Computed values

With r2SCAN+rVV10, we obtain for the band of the umbrella of CH3 bonded to O (3 modes per cell) at the reacting site before the step O-H* + O-Hf(OMe)3* → (O)2Hf(OMe)2* + MeOH (earlier: Hf(OMe)4 monomer binds at O-H and loses OMe as MeOH) on amorphous SiO2 with 4.1 OH per nm² (1.5 nm² cell) (remark: such values missed their lab check in r2SCAN+rVV10; one small patch, and a learned potential made the glass) a ν̃_harm of the band's lowest-wavenumber component of 1465 cm⁻¹ and an upper end of the band's harmonic frequency range of 1469 cm⁻¹.